DFT results

We ran PBEsol+DMFT on cubic Fe12PtPd3 in Im-3m and found that its largest long-lived d-shell local moment in the paramagnetic state is 2.091 μ_B and its max. instantaneous d moment is 2.542 μ_B.
We ran PBEsol+DMFT on rhombohedral CoNiCu2 in R-3m and found that its largest long-lived d-shell local moment in the paramagnetic state is 0.984 μ_B, its max. instantaneous d moment is 1.644 μ_B and its QP mass enhancement is 2.559.
When the (100) surface of CaMnRuGe2 in I-4m2 (4.0 Å film) is calculated with PBEsol+DMFT, the largest long-lived d-shell local moment in the paramagnetic state is 3.592 μ_B and the max. instantaneous d moment is 3.724 μ_B.
When a neutral Sc_Cu center in rhombohedral Sc4Pd2CuIn in R-3m (supercell size: 32 atoms) is calculated with PBEsol+DMFT, the largest long-lived d-shell local moment in the paramagnetic state is 0.022 μ_B and the max. instantaneous d moment is 0.776 μ_B.
When a Sn_Nb center in cubic Laves phase NbCr2 (on 1 of 8 sublattice sites) is calculated with PBEsol+DMFT, the largest long-lived d-shell local moment in the paramagnetic state is 0.242 μ_B and the max. instantaneous d moment is 2.014 μ_B.
When rhombohedral Cr2HfZrN4 in R3m is calculated with PBEsol+DMFT, the largest long-lived d-shell local moment in the paramagnetic state is 2.432 μ_B and the max. instantaneous d moment is 2.771 μ_B.
We ran PBEsol+DMFT on an Al_Ga center (next to 4 Ni and 8 Rh) in tetragonal Rh4NiAuGa2 in P4/mmm (on 1 of 8 sublattice sites) and found that its largest long-lived d-shell local moment in the paramagnetic state is 0.366 μ_B and its max. instantaneous d moment is 1.210 μ_B.
When orthorhombic PtNiCu3 in Imm2 is calculated with PBEsol+DMFT, the largest long-lived d-shell local moment in the paramagnetic state is 0.287 μ_B, the max. instantaneous d moment is 0.991 μ_B and the QP mass enhancement is 1.560.
When the (101) surface plane of tetragonal Fe4Pt5Ni4 in I4/m (3.4-Å-thick slab) is calculated with PBEsol+DMFT, the largest long-lived d-shell local moment in the paramagnetic state is 2.956 μ_B and the max. instantaneous d moment is 3.073 μ_B.
We ran PBEsol+DMFT on Co substituting for Fe (site 1 of 2) in Fe6AlGe in P-6m2 (1 in 18) and found that its largest long-lived d-shell local moment in the paramagnetic state is 1.661 μ_B and its max. instantaneous d moment is 2.269 μ_B.
We ran PBEsol+DMFT on a Cl_F center (site 2 of 4) in monoclinic BaFe2F8 in C2 (on 1 of 24 sublattice sites) and found that its largest long-lived d-shell local moment in the paramagnetic state is 4.810 μ_B and its max. instantaneous d moment is 4.828 μ_B.
We ran PBEsol+DMFT on CrPdPt3 in Cm and found that its largest long-lived d-shell local moment in the paramagnetic state is 3.602 μ_B and its max. instantaneous d moment is 3.831 μ_B.
When Si substituting for V (12-fold site) in V5Se4 in I4/m (20% Si) is calculated with PBEsol+DMFT, the largest long-lived d-shell local moment in the paramagnetic state is 0.396 μ_B and the max. instantaneous d moment is 1.881 μ_B.
When the (110) surface plane of tetragonal Zr3Fe2Rh in P4/mmm (9.0-Å-thick slab) is calculated with PBEsol+DMFT, the largest long-lived d-shell local moment in the paramagnetic state is 0.847 μ_B, the max. instantaneous d moment is 1.967 μ_B and the QP mass enhancement is 1.653.
When tetragonal Zr3Mn2Au in P4/mmm is calculated with PBEsol+DMFT, the largest long-lived d-shell local moment in the paramagnetic state is 0.480 μ_B and the max. instantaneous d moment is 1.926 μ_B.
We ran PBEsol+DMFT on monoclinic Mn2CrCo6Ge3 in C2/m and found that its largest long-lived d-shell local moment in the paramagnetic state is 3.382 μ_B and its max. instantaneous d moment is 3.565 μ_B.